DFT results

Formula; System; Functional; Remark; Co 2p3/2 chemical shift referenced to the substrate's own Co 2p3/2 line [eV]
pristine cobalt (0001) substrate; "surface Co atom (bonded to 9 Co, and to Cl of the adsorbate; level with the adsorbate-free surface's top heavy atom; one of 6 alike) beside reacted SOCl2 (split into S (on Co), O (on Co) and 2 × Cl (on Co)), 1.19 nm⁻² coverage"; RPBE ΔSCF on r²SCAN+rVV10 geometries; "other products may be lower; about the mean of a spin-split line"; -0.18